First-principles data

According to optB88-vdW, triclinic ordered Sn0.5Ge0.5Te1.25Se0.75 (P1) (remark: doubtful: it includes the strain energy of another functional's geometry) has a ΔE_mix vs. P-42c SnGeSe4 and P-42c SnGeTe4 of 4.440 meV atom⁻¹.